Computed values

formula & system & functional & remark & result \\
\hline
amorphous InGaZnO_x (In/Ga/Zn molar ratio 2/2/1) & O atom (neighbours Ga at 1.83 Å (which has 4 O), In at 2.24 Å (6 O), In at 2.24 Å (6 O)), pristine structure from quench run 2, 1 eV line broadening, absolute energy scale set by the measured peak of ZnO & r2SCAN with half a core hole & such values missed their lab check; a learned potential made the glass & O K-edge absorption onset at a cross section of 0.25 Mb 531.90 eV; O K-edge absorption centroid position in the 528–548 eV window 538.33 eV; O K-edge XAS peak position (1st of 4 peaks) 534.0 eV; energy of the 2nd of 4 peaks in the O K-edge XANES 535.3 eV; O K-edge XANES peak position (peak 3 of 4) 538.9 eV; X-ray absorption peak energy E$_p$ (O K edge, 4th of 4 peaks) 544.4 eV \\
decomposition of surface-bound N$_2$H$_4$ to surface-bound NH$_2$NH and H on Rh(111) with 3.0 coadsorbed CH$_2$CHCH$_2$ per nm² & supercell area of 1.01 nm² & harmonic transition-state theory on RPBE//rev-vdW-DF2 & any barrier to entering the layer is left out & log10 of the reactive sticking coefficient at 300 °C, neglecting site blocking by the layer -11.6 \\
(213) twin boundary of NiSi with the MnP structure & - & PBEsol + Landauer transport & the same calculation in r2SCAN missed its lab check on pure metals' clean boundaries & areal resistance 2.38 fΩ m²; 1 − T̄ (T̄ = mean electron transmission probability) 59.3 %; ballistic Landauer conductance per unit area 0.2494 ×10¹⁵ S/m² \\
oxygen vacancy near the a-ZrO$_2$/a-Al$_2$O$_3$ interface & distance to interface 2 = 0.5 Å, in a-Al$_2$O$_3$, neighbors 2 × Al, 1 × Zr, E$_F$ − E$_{VBM}$(a-ZrO$_2$) = 0, μ from the O$_2$ molecule & r²SCAN & one site in one model; not checked against measurements & defect formation energy E$_f$ for q = +1 3.34 eV; defect formation energy E$_f$ for q = 0 5.83 eV \\